Simulation summary

Task: estimate the r2SCAN-D4/SMD//B3LYP-D4 result for the aqueous cleavage of the Ta-O bond of TaO(OH)2-OTaO(OH)2 (a cluster model of Ta2O5) by H2PO4⁻ (3 further explicit waters, etchant at 1 mol/L, a path on which the metal first binds the new group) (remark: this method missed its lab check; includes the metal's uptake of water; the metal may hold too few waters; forms with a further bridge, which can be much lower, were left out).
Answer: relative Gibbs energy of the pre-reactive complex (25 °C, separated reactants as zero) -55.8 kJ/mol, free energy of the Ta–O bond-forming transition state TS1 relative to the isolated reactants at 25 °C -39.3 kJ/mol, ΔG(INT1) at 25 °C relative to separated reactants (scissile bond intact, incoming non-water ligand coordinated to the metal) -96.1 kJ/mol, G(TS2) − G(separated reactants) for H transfer at 25 °C -65.9 kJ/mol, Gibbs free energy of the second intermediate (bond intact, new non-water ligand on the metal) relative to the separated reactants at 25 °C -74.1 kJ/mol and G(product complex) − G(separated reactants) at 25 °C -45.8 kJ/mol

Task: estimate the ωB97M-V/C-PCM//B3LYP-D4 result for the aqueous cleavage of the Al-O bond of Al(OH)2(H2O)-OAl(OH)2(H2O) (a cluster model of Al2O3) by acetic acid (3 further explicit waters, etchant at 1 mol/L, a path on which the metal first binds the new group) (remark: this method missed its lab check; includes the metal's uptake of water; the metal may hold too few waters; forms with a further bridge, which can be much lower, were left out).
Answer: relative Gibbs energy of the pre-reactive complex (25 °C, separated reactants as zero) -16.4 kJ/mol, ΔG at 25 °C from the separated reactants to the first transition state (Al–O bond formation with hydrogen transfer) 14.9 kJ/mol, Gibbs energy with respect to the infinitely separated reactants of the intermediate with the bond intact and a new group other than water coordinated to the metal at 25 °C -38.2 kJ/mol, ΔG_TS2 relative to the free reactants (Al-O breaking, T = 25 °C) 12.9 kJ/mol and G(product complex) − G(separated reactants) at 25 °C -15.9 kJ/mol

Task: estimate the r2SCAN-D4/SMD//B3LYP-D4 result for the solution-phase oxidation by HO₂⁻ of the Si–Ge linkage in SiH₂F–GeH₃ (a cluster mimicking SiGe, with water as solvent) (extra explicit H2O: 3, etchant: 1 mol/L, reaction type: multistep oxidation) (remark: this method missed its lab check).
Answer: relative Gibbs energy of the pre-reactive complex (25 °C, separated reactants as zero) 23.0 kJ/mol, ΔG(INT) vs. separated reactants (adduct, 25 °C) -38.6 kJ/mol, Gibbs free energy change from the free reactants to the second transition state (Ge–O bond forms as the Si–Ge and O–O bonds break) at 25 °C -40.7 kJ/mol and G(product complex) − G(separated reactants) at 25 °C -462.7 kJ/mol

Task: estimate the ωB97M-V/C-PCM//B3LYP-D4 result for hydrolytic Si–O scission aided by H₃PO₄(aq) in the Si(CH₃)₃-OSiH₃ cluster representing a low-k SiCOH dielectric (adduct-free direct pathway, 1 M etchant, 3 added explicit waters) (remark: this method missed its lab check).
Answer: relative Gibbs energy of the pre-reactive complex (25 °C, separated reactants as zero) 24.7 kJ/mol, Gibbs energy of activation Δ‡G at 25 °C referenced to the separated reactants (Si–O bond making and breaking, 2 hydrogen transfers) 110.5 kJ/mol and G(product complex) − G(separated reactants) at 25 °C 31.3 kJ/mol

Q: What does ωB97M-V/C-PCM//B3LYP-D4 give for the aqueous oxidation of the Ge-H bond of GeH(GeH3)2-H (a cluster model of germanium) by H2O2 with HCl (3 further explicit waters, etchant at 1 mol/L, its parts already together, one-step oxidation) (remark: this method missed its lab check)?
A: The relative Gibbs energy of the pre-reactive complex (25 °C, separated reactants as zero) is 46.2 kJ/mol, the ΔG(separated reactants → TS, 25 °C) for concerted formation of Ge–O and H–O and cleavage of Ge–H and O–O is 133.8 kJ/mol and the G(product complex) − G(separated reactants) at 25 °C is -343.7 kJ/mol.

Task: estimate the ωB97M-V/C-PCM//B3LYP-D4 result for the aqueous Si(OSiH₃)F₂-OSiH₃ + HF reaction (Si–O cleavage, SiO₂ cluster model) (associative attack at 1 molar etchant, with 6 more water molecules included explicitly) (remark: this method missed its lab check).
Answer: relative Gibbs energy of the pre-reactive complex (25 °C, separated reactants as zero) 48.0 kJ/mol, free energy of the Si–F bond-forming transition state TS1 relative to the isolated reactants at 25 °C 51.2 kJ/mol, Gibbs energy change from the separated reactants to the first intermediate (adduct) at 25 °C 19.4 kJ/mol, Gibbs energy of the Si–O bond-forming transition state (TS2) at 25 °C measured from the reactants at infinite separation 52.3 kJ/mol, Gibbs energy ΔG of the 2nd intermediate (addition complex) relative to the infinitely separated reactants at 25 °C 43.8 kJ/mol and G(TS3, H transfer) − G(isolated reactants) at 25 °C 61.4 kJ/mol

Q: What does ωB97M-V/C-PCM//B3LYP-D4 give for the aqueous cleavage of the Si-O bond of Si(OH)2F-OSiH3 (a cluster model of SiO2) by HF with H3PO4 (3 further explicit waters, etchant at 1 mol/L, its parts already together, associative path) (remark: this method missed its lab check)?
A: The relative Gibbs energy of the pre-reactive complex (25 °C, separated reactants as zero) is 31.1 kJ/mol, the free energy of the Si–F bond-forming transition state TS1 relative to the isolated reactants at 25 °C is 53.1 kJ/mol, the Gibbs energy change from the separated reactants to the first intermediate (adduct) at 25 °C is 35.6 kJ/mol, the G(TS2) − G(separated reactants) for H transfer at 25 °C is 47.6 kJ/mol, the Gibbs energy ΔG of the 2nd intermediate (addition complex) relative to the infinitely separated reactants at 25 °C is 29.1 kJ/mol and the G(product complex) − G(separated reactants) at 25 °C is 41.9 kJ/mol.

Task: estimate the ωB97M-V/C-PCM//B3LYP-D4 result for the aqueous cleavage of the Si-Ge bond of Si(GeH3)(OH)2-GeH3 (a cluster model of SiGe) by NH3 (3 further explicit waters, etchant at 1 mol/L, associative path) (remark: this method missed its lab check).
Answer: relative Gibbs energy of the pre-reactive complex (25 °C, separated reactants as zero) 21.5 kJ/mol, free energy of the Si–N bond-forming transition state TS1 relative to the isolated reactants at 25 °C 45.0 kJ/mol, Gibbs energy change from the separated reactants to the first intermediate (adduct) at 25 °C 44.4 kJ/mol, Gibbs free energy change at 25 °C from the separated reactants to the second intermediate, with the bond broken and a new group bonded to the central atom 70.9 kJ/mol, G(TS3, H transfer) − G(isolated reactants) at 25 °C 70.9 kJ/mol and G(product complex) − G(separated reactants) at 25 °C -33.5 kJ/mol

Q: What does r2SCAN-D4/SMD//B3LYP-D4 give for aqueous-phase oxidation of the silicon–hydrogen bond in SiF₃-H by peroxyacetic acid (extra explicit H2O: 3, etchant: 1 mol/L, reaction type: multistep oxidation) (remark: this method missed its lab check)?
A: The relative Gibbs energy of the pre-reactive complex (25 °C, separated reactants as zero) is 26.7 kJ/mol, the ΔG at 25 °C from the separated reactants to the first transition state (Si–O bond formation with hydrogen transfer) is 24.2 kJ/mol, the ΔG(INT) vs. separated reactants (adduct, 25 °C) is 7.7 kJ/mol, the Gibbs free energy of TS2 (H–O formation, Si–H and O–O cleavage, H transfer) relative to the separated reactants at 25 °C is 13.2 kJ/mol and the G(product complex) − G(separated reactants) at 25 °C is -434.7 kJ/mol.

Task: estimate the PBE0-D3(BJ)/SMD//B3LYP-D4 result for the aqueous oxidation of the Si-Si bond of SiH3-SiH3 (a cluster model of silicon) by H2O2 with F⁻ (stepwise oxidation mechanism, with 3 additional explicit waters, etchant as a preformed complex at 1 M) (remark: this method missed its lab check).
Answer: relative Gibbs energy of the pre-reactive complex (25 °C, separated reactants as zero) 24.1 kJ/mol, free energy of activation from the separated reactants to the first transition state at 25 °C (Si–O bond formation with 2 hydrogen transfers) 66.9 kJ/mol, ΔG(INT) vs. separated reactants (adduct, 25 °C) 66.3 kJ/mol, G(TS2) − G(separated reactants) for Si–O bond making, Si–Si and O–O bond breaking and H transfer at 25 °C 90.2 kJ/mol and G(product complex) − G(separated reactants) at 25 °C -460.9 kJ/mol

Q: What does ωB97M-V/SMD//B3LYP-D4 give for aqueous-phase Si–O bond scission by HF + H₃O⁺ in the SiO₂ model cluster SiF₃-OSi(OH)₂F (microsolvated by 3 additional H2O, c(preassociated etchant) = 1 mol/L, associative path) (remark: this method missed its lab check)?
A: The relative Gibbs energy of the pre-reactive complex (25 °C, separated reactants as zero) is 23.7 kJ/mol, the ΔG at 25 °C from the separated reactants to the first transition state (Si–F bond formation with hydrogen transfer) is 41.1 kJ/mol, the Gibbs energy change from the separated reactants to the first intermediate (adduct) at 25 °C is 16.6 kJ/mol, the Gibbs energy of the Si–O bond-forming transition state (TS2) at 25 °C measured from the reactants at infinite separation is 40.6 kJ/mol, the Gibbs energy ΔG of the 2nd intermediate (addition complex) relative to the infinitely separated reactants at 25 °C is 31.7 kJ/mol and the G_rel of the 3rd intermediate (adduct, T = 25 °C, zero at isolated reactants) is 24.6 kJ/mol.

Q: What does PBE0-D3(BJ)/SMD//B3LYP-D4 give for HF₂⁻-mediated Si–O bond scission in the SiO₂ model cluster Si(OH)₃-OSi(OH)₃ in water (1 further explicit water, etchant at 1 mol/L, associative path) (remark: this method missed its lab check; with so few waters the separated reactants lie too high, so the etchant seems too reactive)?
A: The relative Gibbs energy of the pre-reactive complex (25 °C, separated reactants as zero) is -13.9 kJ/mol, the free energy of the Si–F bond-forming transition state TS1 relative to the isolated reactants at 25 °C is 30.4 kJ/mol, the ΔG(INT) vs. separated reactants (adduct, 25 °C) is 16.4 kJ/mol, the G(TS2) − G(separated reactants) for Si–O bond breaking with H transfer at 25 °C is 30.7 kJ/mol and the G(product complex) − G(separated reactants) at 25 °C is -5.6 kJ/mol.

Task: estimate the LC-ωPBE-D3(BJ)/SMD//B3LYP-D4 result for the aqueous In–As oxidation reaction between Br₂ and the InCl₂(H₂O)–AsH₂ molecular cluster model of InAs (3 additional explicit water molecules, 1 M etchant, single-step oxidation) (remark: this method missed its lab check; includes the metal's uptake of water; the metal may hold too few waters).
Answer: relative Gibbs energy of the pre-reactive complex (25 °C, separated reactants as zero) 12.3 kJ/mol and G(product complex) − G(separated reactants) at 25 °C -200.1 kJ/mol

Task: estimate the ωB97M-V/SMD//B3LYP-D4 result for NH₃-facilitated water attack on cluster-modeled GaAs (Ga(OH)₂(H₂O)-AsH₂) with Ga-As bond rupture in an aqueous medium (with 3 extra water molecules treated explicitly, 1 mol L⁻¹ etchant, via hydrolysis) (remark: this method missed its lab check; includes the metal's uptake of water; the metal may hold too few waters).
Answer: relative Gibbs energy of the pre-reactive complex (25 °C, separated reactants as zero) -16.4 kJ/mol, Gibbs free energy of the first transition state (H transfer) relative to the separated reactants at 25 °C 67.4 kJ/mol and G(product complex) − G(separated reactants) at 25 °C -14.4 kJ/mol

Q: What does ωB97M-V/SMD//B3LYP-D4 give for the aqueous cleavage of the Hf-N bond of Hf(NH2)3-NHHf(NH2)3 (a cluster model of a nitrogen-rich nitride of Hf) by HCl (3 further explicit waters, etchant at 1 mol/L, its parts already together, a path on which the metal first binds the new group) (remark: this method missed its lab check; includes the metal's uptake of water; the metal may hold too few waters; forms with a further bridge, which can be much lower, were left out)?
A: The relative Gibbs energy of the pre-reactive complex (25 °C, separated reactants as zero) is -424.3 kJ/mol, the Gibbs energy with respect to the infinitely separated reactants of the intermediate with the bond intact and a new group other than water coordinated to the metal at 25 °C is -455.0 kJ/mol and the G(product complex) − G(separated reactants) at 25 °C is -399.6 kJ/mol.

Task: estimate the PBE0-D3(BJ)/SMD//B3LYP-D4 result for Si–O scission by OH⁻(aq) at the SiF₂-O linkage of the ring cluster SiF₂O(SiH₂O) representing strained SiO₂ (associative attack at 1 molar etchant, with 3 more water molecules included explicitly) (remark: this method missed its lab check).
Answer: relative Gibbs energy of the pre-reactive complex (25 °C, separated reactants as zero) 37.0 kJ/mol, ΔG(INT) vs. separated reactants (adduct, 25 °C) -114.6 kJ/mol, ΔG_TS2 relative to the free reactants (Si-O breaking, T = 25 °C) -108.9 kJ/mol and G(product complex) − G(separated reactants) at 25 °C -168.3 kJ/mol

Q: What does r2SCAN-D4/SMD//B3LYP-D4 give for the reaction of HCl with the tin silicate model compound Sn(OH)₃-OSi(OH)₃ to break the Sn–O bond under aqueous conditions (reactants plus 3 explicit H2O, preformed etchant complex conc. 1 M, incoming group attaches to the metal first) (remark: this method missed its lab check; includes the metal's uptake of water; the metal may hold too few waters; forms with a further bridge, which can be much lower, were left out)?
A: The relative Gibbs energy of the pre-reactive complex (25 °C, separated reactants as zero) is -68.6 kJ/mol, the free energy of the Sn–Cl bond-forming transition state TS1 relative to the isolated reactants at 25 °C is -33.2 kJ/mol, the ΔG(INT1) at 25 °C relative to separated reactants (scissile bond intact, incoming non-water ligand coordinated to the metal) is -88.2 kJ/mol, the TS2 free energy vs. free reactants (2 H transfers, 25 °C) is -61.5 kJ/mol, the Gibbs free energy of the second intermediate (bond intact, new non-water ligand on the metal) relative to the separated reactants at 25 °C is -60.4 kJ/mol and the ΔG(separated reactants → Sn-O cleavage TS3) at 25 °C is -42.4 kJ/mol.

Q: What does ωB97M-V/SMD//B3LYP-D4 give for the aqueous cleavage of the Si-O bond of SiF3-OSiH3 (a cluster model of SiO2) by H2PO4⁻ (3 further explicit waters, etchant at 1 mol/L, associative path) (remark: this method missed its lab check)?
A: The relative Gibbs energy of the pre-reactive complex (25 °C, separated reactants as zero) is 21.6 kJ/mol, the Gibbs energy change from the separated reactants to the first intermediate (adduct) at 25 °C is -19.0 kJ/mol, the Gibbs energy of the Si–O bond-forming transition state (TS2) at 25 °C measured from the reactants at infinite separation is -2.6 kJ/mol, the Gibbs energy ΔG of the 2nd intermediate (addition complex) relative to the infinitely separated reactants at 25 °C is -19.0 kJ/mol, the TS3 Gibbs energy vs. free reactants (2 H transfers, 25 °C) is 4.1 kJ/mol and the G_rel of the 3rd intermediate (adduct, T = 25 °C, zero at isolated reactants) is 2.2 kJ/mol.

Task: estimate the ωB97M-V/SMD//B3LYP-D4 result for the aqueous cleavage of the Si-N bond of Si(OH)3-NHSiF3 (a cluster model of silicon nitride) by H3PO4 (3 further explicit waters, etchant at 1 mol/L, associative path) (remark: this method missed its lab check).
Answer: relative Gibbs energy of the pre-reactive complex (25 °C, separated reactants as zero) 21.3 kJ/mol, free energy of the Si–O bond-forming transition state TS1 relative to the isolated reactants at 25 °C 41.8 kJ/mol, Gibbs energy change from the separated reactants to the first intermediate (adduct) at 25 °C 34.8 kJ/mol, G(TS2) − G(separated reactants) for H transfer at 25 °C 47.6 kJ/mol, Gibbs energy ΔG of the 2nd intermediate (addition complex) relative to the infinitely separated reactants at 25 °C 32.2 kJ/mol and G(TS3, H transfer) − G(isolated reactants) at 25 °C 69.7 kJ/mol

Q: What does r2SCAN-D4/SMD//B3LYP-D4 give for the aqueous cleavage of the Sc-O bond of Sc(OH)2(H2O)-OSc(OH)2(H2O) (a cluster model of Sc2O3) by water (3 further explicit waters, in pure water, hydrolysis) (remark: this method missed its lab check; includes the metal's uptake of water; the metal may hold too few waters; forms with a further bridge, which can be much lower, were left out)?
A: The relative Gibbs energy of the pre-reactive complex (25 °C, separated reactants as zero) is -52.7 kJ/mol, the relative Gibbs free energy of the Sc–O cleavage TS at 25 °C (separated reactants = 0) is -14.6 kJ/mol and the G(product complex) − G(separated reactants) at 25 °C is -36.5 kJ/mol.

Task: estimate the ωB97M-V/SMD//B3LYP-D4 result for the wet-chemical oxidation of the silicon–tin bond in SiH₃–SnH₃ (SiGeSn cluster model) by aqueous peracetic acid (3 additional explicit water molecules, 1 M etchant, single-step oxidation) (remark: this method missed its lab check).
Answer: relative Gibbs energy of the pre-reactive complex (25 °C, separated reactants as zero) 23.8 kJ/mol, Gibbs energy of the transition state relative to the separated reactants (Si-O forms, Sn-O forms, Si-Sn breaks, O-O breaks and 2 H transfers, 25 °C) 107.1 kJ/mol and G(product complex) − G(separated reactants) at 25 °C -406.1 kJ/mol

Task: estimate the ωB97M-V/SMD//B3LYP-D4 result for the aqueous cleavage of the Si-H bond of Si(SiH3)3-H (a cluster model of silicon) by HO2⁻ (keeping its O-O bond) (associative attack at 1 molar etchant, with 3 more water molecules included explicitly) (remark: this method missed its lab check).
Answer: relative Gibbs energy of the pre-reactive complex (25 °C, separated reactants as zero) 22.6 kJ/mol, free energy of the Si–O bond-forming transition state TS1 relative to the isolated reactants at 25 °C 34.1 kJ/mol, ΔG(INT) vs. separated reactants (adduct, 25 °C) 22.6 kJ/mol, ΔG(separated reactants → TS2) for Si–H bond cleavage with transfer of H at 25 °C 83.9 kJ/mol and G(product complex) − G(separated reactants) at 25 °C -23.7 kJ/mol

Task: estimate the ωB97M-V/SMD//B3LYP-D4 result for the aqueous InCl₂(H₂O)-AsH₂ + HF reaction (In–As cleavage, InAs cluster model) (pathway with the entering group first bound to the metal, at 1 M etchant with 3 more explicit waters) (remark: this method missed its lab check; includes the metal's uptake of water; the metal may hold too few waters).
Answer: relative Gibbs energy of the pre-reactive complex (25 °C, separated reactants as zero) 14.4 kJ/mol, ΔG at 25 °C from the separated reactants to the first transition state (In–F bond formation with hydrogen transfer) 30.0 kJ/mol, ΔG(INT1) at 25 °C relative to separated reactants (scissile bond intact, incoming non-water ligand coordinated to the metal) 16.6 kJ/mol, G(TS2) − G(separated reactants) for H transfer at 25 °C 69.1 kJ/mol, Gibbs free energy of the second intermediate (bond intact, new non-water ligand on the metal) relative to the separated reactants at 25 °C 16.0 kJ/mol and G(product complex) − G(separated reactants) at 25 °C 19.0 kJ/mol

Task: estimate the ωB97M-V/C-PCM//B3LYP-D4 result for the aqueous cleavage of the Si-N bond of Si(NH2)3-NHSiF3 (a cluster model of silicon nitride) by water (3 further explicit waters, in pure water, associative path) (remark: this method missed its lab check).
Answer: relative Gibbs energy of the pre-reactive complex (25 °C, separated reactants as zero) 19.9 kJ/mol, free energy of the Si–O bond-forming transition state TS1 relative to the isolated reactants at 25 °C 87.5 kJ/mol, Gibbs energy change from the separated reactants to the first intermediate (adduct) at 25 °C 82.0 kJ/mol, Gibbs energy ΔG of the 2nd intermediate (addition complex) relative to the infinitely separated reactants at 25 °C 6.0 kJ/mol, ΔG(separated reactants → Si-N cleavage TS3) at 25 °C 84.0 kJ/mol and G(product complex) − G(separated reactants) at 25 °C -31.4 kJ/mol